DFT results

With PBEsol on HSE06 geometries, we obtain for oxygen-site carbon paired with zirconium-site niobium in monoclinic ZrO₂ in #14 (charge 0, spin 1/2, on the O site with 4 Zr at a mean 2.21 Å, about C1 symmetry, nucleus: Nb with 6 O at 1.94 to 2.33 Å and 1 C at 2.01 Å, part of the defect, 2.01 Å from the atom with the most spin) (remark: transition-metal guests' couplings missed their lab check; this charge is never the stable one) an isotropic HFCC of niobium-93 of -28.5 MHz and an anisotropic hyperfine constant b of ⁹³Nb (A∥ = a + 2b) of 5.46 MHz.